We ran one-shot HSE06 on r2SCAN+rVV10 orbitals and geometries on a self-standing TiO2(001) film of 3 cationic layers derived from the bulk brookite structure (indices defined for lattice constants 9.2, 5.4, 5.1 Å, nothing adsorbed) (remark: not checked against measurements; it may have no barrier to the lower form; these methods wrongly put other TiO2 phases below rutile; only metastable) and found that its total energy minus that of the bulk rutile (P42/mnm) phase is 570.9 meV per cation.